First-principles data

(001)-oriented polar orthorhombic ZrO2 (space group Pca2_1) between short-circuited (110)-oriented molybdenum electrodes, 8 cation planes thick, bcc Mo strained to fit the film, abrupt single-domain model, polarization counted from cubic fluorite, with 1/2 O removed for each outermost cation at its top interface, at the bottom electrode | RPBE on r2SCAN+rVV10 geometries (remark: the same calculation in r2SCAN+rVV10 missed its lab check; includes any change in the interface's bonding) | change in the electron barrier on polarization switching (pointing away from the electrode minus toward it): -0.03 eV
ferroelectric Pca2_1 Hf0.5Zr0.5O2(001) film sandwiched between Ta-terminated TaN(111) electrodes under short-circuit conditions, 8 cation planes thick, ordered alloy, rock-salt TaN strained to fit the film, abrupt single-domain model, polarization counted from cubic fluorite, with 1/2 O added and 1/2 H added for each outermost cation at its top interface, at the top electrode | spin-polarized r2SCAN+rVV10 on geometries relaxed without spin (remark: the same calculation in r2SCAN+rVV10 missed its lab check; an electrode reconstructed; includes any change in the interface's bonding) | change in the electron barrier on polarization switching (pointing away from the electrode minus toward it): -1.03 eV
short-circuited RhAl(001)/wz-Zn0.67Mg0.33O(0001)/RhAl(001) heterostructure with each electrode terminated by its Al plane, 8 cation planes, zigzag-chain ordered alloy of the minority cation, CsCl-type RhAl clamped to the film's in-plane lattice parameter, single-domain film | LDA on r2SCAN+rVV10 geometries (remark: the same calculation in r2SCAN+rVV10 missed its lab check; the electrode is strained by up to 5.8%; an interface reacted; a band edge is near the Fermi level in r2SCAN+rVV10, so carriers may spill into the film; includes any change in the interface's bonding) | change in the electron barrier on polarization switching (pointing away from the electrode minus toward it): -0.52 eV
ferroelectric Pca2_1 Hf0.5Zr0.5O2(001) film sandwiched between Ti-terminated TiN(111) electrodes under short-circuit conditions, 8 cation planes thick, ordered alloy, rock-salt TiN strained to fit the film, abrupt single-domain model, polarization counted from cubic fluorite, with 1/2 N added for each outermost cation at its top interface, at the top electrode | PBEsol on r2SCAN+rVV10 geometries (remark: the same calculation in r2SCAN+rVV10 missed its lab check; a band edge is near the Fermi level in r2SCAN+rVV10, so carriers may spill into the film; electrons in the film probably pin an interface's barrier; includes any change in the interface's bonding) | change in the electron barrier on polarization switching (pointing away from the electrode minus toward it): 0.80 eV
polar o-phase (Pca21) Hf0.5Zr0.5O2 (111) layer between two grounded Pt (111) contacts, 6 cation planes thick, ordered alloy, fcc Pt strained to fit the film, abrupt single-domain model, polarization counted from cubic fluorite, with 1/2 N added for each outermost cation at its top interface, at the bottom electrode | RPBE on r2SCAN+rVV10 geometries (remark: the same calculation in r2SCAN+rVV10 missed its lab check; an electrode reconstructed; includes any change in the interface's bonding) | change in the electron barrier on polarization switching (pointing away from the electrode minus toward it): -0.02 eV
(001)-oriented polar orthorhombic Hf0.5Zr0.5O2 (space group Pca2_1) between short-circuited (110)-oriented tungsten electrodes, 8 cation planes thick, ordered alloy, bcc W strained to fit the film, abrupt single-domain model, polarization counted from cubic fluorite, with Ta in place of all the outermost cations and 1/2 O added for each outermost cation at its top interface, at the bottom electrode | r2SCAN+rVV10 (remark: this method missed its lab check; includes any change in the interface's bonding) | change in the electron barrier on polarization switching (pointing away from the electrode minus toward it): -0.54 eV | effective screening length: -0.045 Å
Pca2_1 ZrO2(001) ferroelectric capacitor with Si-terminated NiSi2(001) electrodes under short-circuit boundary conditions, tFE = 8 cation layers, NiSi2 (fluorite type) strained to match the FE, single domain, abrupt electrode/FE interfaces, P = 0 for cubic fluorite | RPBE on r2SCAN+rVV10 geometries (remark: the same calculation in r2SCAN+rVV10 missed its lab check; the electrode is strained by up to 5.8%; an electrode reconstructed; includes any change in the interface's bonding) | change in the electron barrier on polarization switching (pointing away from the electrode minus toward it): 0.01 eV
short-circuited capacitor of wurtzite Al0.67Sc0.33N (0001) between a Mo(110) bottom electrode and an Al(111) top electrode, 8 cation planes thick, ordered alloy with zigzag chains of the rarer cation, bcc Mo and fcc Al strained to fit the film, abrupt single-domain model, at the top electrode | PBEsol on r2SCAN+rVV10 geometries (remark: the same calculation in r2SCAN+rVV10 missed its lab check; an electrode reconstructed; includes any change in the interface's bonding) | change in the electron barrier on polarization switching (pointing away from the electrode minus toward it): -0.05 eV
(001)-oriented polar orthorhombic Hf0.5Zr0.5O2 (space group Pca2_1) between short-circuited (110)-oriented molybdenum electrodes, 8 cation planes thick, ordered alloy, bcc Mo strained to fit the film, abrupt single-domain model, polarization counted from cubic fluorite, with Nb in place of all the outermost cations and 1/2 O added for each outermost cation at its top interface, at the bottom electrode | r2SCAN+rVV10 (remark: this method missed its lab check; includes any change in the interface's bonding) | change in the electron barrier on polarization switching (pointing away from the electrode minus toward it): 0.12 eV | effective screening length: 0.010 Å
(001)-oriented polar orthorhombic HfO2 (space group Pca2_1) between short-circuited (0001)-oriented rhenium electrodes, 8 cation layers thick, hcp Re strained to match the film, abrupt interfaces, single domain, polarization relative to cubic fluorite | TASK on r2SCAN+rVV10 geometries (remark: the same calculation in r2SCAN+rVV10 missed its lab check; the electrode is strained by up to 5.3%; includes any change in the interface's bonding) | change in the electron barrier on polarization switching (pointing away from the electrode minus toward it): -1.44 eV
a shorted capacitor of polar (Pca21) ZrO2 (001) between Ti-ended TiC(111) electrodes, 8 cation planes thick, rock-salt TiC strained to fit the film, abrupt single-domain model, polarization counted from cubic fluorite | spin-polarized r2SCAN+rVV10 on geometries relaxed without spin (remark: the same calculation in r2SCAN+rVV10 missed its lab check; includes any change in the interface's bonding) | change in the electron barrier on polarization switching (pointing away from the electrode minus toward it): 0.13 eV
ferroelectric Pca2_1 HfO2(001) film sandwiched between Ti-terminated TiN(111) electrodes under short-circuit conditions, 10 cation monolayers, rocksalt TiN epitaxially strained to the ferroelectric, atomically sharp interfaces, monodomain, P referenced to the Fm-3m fluorite phase | PBEsol with a finer k-mesh on r2SCAN+rVV10 geometries (remark: the same calculation in r2SCAN+rVV10 missed its lab check; includes any change in the interface's bonding) | change in the electron barrier on polarization switching (pointing away from the electrode minus toward it): -0.08 eV
wurtzite Al0.75Y0.25N(0001) capacitor with short-circuited W(110) electrodes, 8 cation planes, ordered alloy with the minority cation along zigzag chains, strained bcc W electrodes (film lattice), single ferroelectric domain | spin-polarized r2SCAN+rVV10 on geometries relaxed without spin (remark: the same calculation in r2SCAN+rVV10 missed its lab check; the electrode is strained by up to 5.4%; an interface reacted; includes any change in the interface's bonding) | change in the electron barrier on polarization switching (pointing away from the electrode minus toward it): -0.85 eV
(001)-oriented polar orthorhombic HfO2 (space group Pca2_1) between short-circuited (110)-oriented molybdenum electrodes, 8 cation planes thick, bcc Mo strained to fit the film, abrupt single-domain model, polarization counted from cubic fluorite, with 1/2 O added for each outermost cation at its top interface, at the bottom electrode | PBEsol on r2SCAN+rVV10 geometries (remark: the same calculation in r2SCAN+rVV10 missed its lab check; includes any change in the interface's bonding) | change in the electron barrier on polarization switching (pointing away from the electrode minus toward it): -0.53 eV
(111)-oriented polar orthorhombic HfO2 (space group Pca2_1) between short-circuited (0001)-oriented ruthenium electrodes, 6 cation planes thick, hcp Ru strained to fit the film, abrupt single-domain model, polarization counted from cubic fluorite, with 1/2 O removed and 1/2 F added for each outermost cation at its top interface, at the bottom electrode | PBEsol with a finer k-mesh on r2SCAN+rVV10 geometries (remark: the same calculation in r2SCAN+rVV10 missed its lab check; includes any change in the interface's bonding) | change in the electron barrier on polarization switching (pointing away from the electrode minus toward it): -0.24 eV
ferroelectric Pca2_1 Hf0.5Zr0.5O2(001) film sandwiched between Ti-terminated TiB2(0001) electrodes under short-circuit conditions, ferroelectric: ordered alloy, 8 cation layers, single domain, electrodes: AlB2-type TiB2 strained to the ferroelectric, interfaces: abrupt, polarization reference: cubic fluorite | PBEsol on r2SCAN+rVV10 geometries (remark: the same calculation in r2SCAN+rVV10 missed its lab check; a band edge is near the Fermi level in r2SCAN+rVV10, so carriers may spill into the film; electrons in the film probably pin an interface's barrier; includes any change in the interface's bonding) | change in the electron barrier on polarization switching (pointing away from the electrode minus toward it): 0.56 eV
(111)-oriented polar orthorhombic Hf0.5Zr0.5O2 (space group Pca2_1) between short-circuited (0001)-oriented ruthenium electrodes, 6 cation planes thick, ordered alloy, hcp Ru strained to fit the film, abrupt single-domain model, polarization counted from cubic fluorite, with In in place of all the outermost cations and 1/2 O removed for each outermost cation at its top interface, at the top electrode | r2SCAN+rVV10 (remark: this method missed its lab check; includes any change in the interface's bonding) | change in the electron barrier on polarization switching (pointing away from the electrode minus toward it): -0.23 eV | effective screening length: -0.030 Å
(001)-oriented polar orthorhombic HfO2 (space group Pca2_1) between short-circuited (110)-oriented niobium electrodes, ferroelectric thickness 8 cation layers, mismatch strain applied to the bcc Nb metal, abrupt junctions, one domain, P referred to centrosymmetric cubic fluorite | PBEsol on r2SCAN+rVV10 geometries (remark: the same calculation in r2SCAN+rVV10 missed its lab check; includes any change in the interface's bonding) | change in the electron barrier on polarization switching (pointing away from the electrode minus toward it): -0.45 eV
a shorted capacitor of wurtzite Ga0.67Sc0.33N (0001) between W-ended WN(0001) electrodes, 8 cation planes thick, ordered alloy with zigzag chains of the rarer cation, NiAs-type WN strained to fit the film, single domain | RPBE on r2SCAN+rVV10 geometries (remark: the same calculation in r2SCAN+rVV10 missed its lab check; an interface reacted; includes any change in the interface's bonding) | change in the electron barrier on polarization switching (pointing away from the electrode minus toward it): 0.00 eV
FE KNbO3 (tetragonal, P4mm, (001) orientation) between the Ru-terminated faces of two RuAl(001) electrodes shorted together, 16 cation planes thick, ending in NbO2 below and KO above, CsCl-type RuAl strained to fit the film, abrupt single-domain model, at the top electrode | LDA on r2SCAN+rVV10 geometries (remark: the same calculation in r2SCAN+rVV10 missed its lab check; the electrode is strained by up to 5.8%; sensitive to the k-mesh; carriers spilled into the film in r2SCAN+rVV10, so barriers and fields reflect a pinned band edge, not the interface; includes any change in the interface's bonding) | change in the electron barrier on polarization switching (pointing away from the electrode minus toward it): 0.36 eV
a shorted capacitor of wurtzite Al0.67Sc0.33N (0001) between Ti-ended TiN(111) electrodes, 8 cation planes thick, ordered alloy with zigzag chains of the rarer cation, rock-salt TiN strained to fit the film, abrupt single-domain model, with 1/3 N removed and 1/3 O added for each outermost cation at its top interface, at the bottom electrode | RPBE on r2SCAN+rVV10 geometries (remark: the same calculation in r2SCAN+rVV10 missed its lab check; the electrode is strained by up to 5.6%; includes any change in the interface's bonding) | change in the electron barrier on polarization switching (pointing away from the electrode minus toward it): -1.10 eV
FE PbZr0.5Ti0.5O3 (tetragonal, P4mm, (001) orientation) between the Co-terminated faces of two CoAl(001) electrodes shorted together, 16 cation planes thick, ending in (Zr,Ti)O2 below and PbO above, ordered alloy, CsCl-type CoAl strained to fit the film, abrupt single-domain model, at the bottom electrode | r2SCAN+rVV10 (remark: this method missed its lab check; sensitive to spin; a band edge is near the Fermi level in r2SCAN+rVV10, so carriers may spill into the film; includes any change in the interface's bonding) | change in the electron barrier on polarization switching (pointing away from the electrode minus toward it): 1.28 eV | effective screening length: 0.077 Å
polar o-phase (Pca21) Hf0.5Zr0.5O2 (111) layer between two grounded Ir (111) contacts, 6 cation planes thick, ordered alloy, fcc Ir strained to fit the film, abrupt single-domain model, polarization counted from cubic fluorite, with 1/2 O added and 1/2 H added for each outermost cation at its top interface, at the bottom electrode | LDA on r2SCAN+rVV10 geometries (remark: the same calculation in r2SCAN+rVV10 missed its lab check; includes any change in the interface's bonding) | change in the electron barrier on polarization switching (pointing away from the electrode minus toward it): -0.08 eV
Pca2_1 Hf0.5Zr0.5O2(001) ferroelectric capacitor with Si-terminated CoSi2(001) electrodes under short-circuit boundary conditions, abrupt-interface monodomain model, ordered alloy, film thickness of 10 cation sheets, CoSi2 in the fluorite structure epitaxially strained to the film, P vs. cubic fluorite | PBEsol on r2SCAN+rVV10 geometries (remark: the same calculation in r2SCAN+rVV10 missed its lab check; the electrode is strained by up to 5.1%; includes any change in the interface's bonding) | change in the electron barrier on polarization switching (pointing away from the electrode minus toward it): -0.03 eV